[PBEsol energies in the five-frequency model] Ag in Rh at 750 °C and −0.5 GPa (remark: positive pressure is hydrostatic tension): activation energy of diffusion of the solute = 3.92 eV
[PBEsol energies in the five-frequency model] Al solute in Cu under +1.5 GPa at T = 620 °C (remark: positive pressure is hydrostatic tension): activation energy of diffusion of the solute = 1.98 eV
[PBEsol energies in the five-frequency model] Sb in Cu at 350 °C and −1.5 GPa (remark: positive pressure is hydrostatic tension): activation energy of diffusion of the solute = 1.80 eV
[PBEsol energies in the five-frequency model] Zr solute in Al under +0.5 GPa at T = 520 °C (remark: positive pressure is hydrostatic tension): activation energy of diffusion of the solute = 1.88 eV